First-principles data

OsBiCaO6 (#163) was studied in HSE, where its sizes of the largest moments within atomic spheres (Os) equals 0.59 μB. Co7CuCa4Sr4O24 (#8) was studied in HSE, where its sizes of the largest moments within atomic spheres (Co) equals 2.64 μB, its sizes of the largest moments within atomic spheres (Cu) equals 0.36 μB and its sizes of the largest moments within atomic spheres (O) equals 0.20 μB. Within HSE, KAg2MnBr6 (P1) is found to have a sizes of the largest moments within atomic spheres (Mn) of 4.54 μB, a sizes of the largest moments within atomic spheres (Ag) of 0.27 μB and a sizes of the largest moments within atomic spheres (Br) of 0.14 μB. Ag4CuCl8 (C2/m) was studied in HSE, where its sizes of the largest moments within atomic spheres (Cu) equals 0.62 μB, its sizes of the largest moments within atomic spheres (Ag) equals 0.35 μB and its sizes of the largest moments within atomic spheres (Cl) equals 0.24 μB.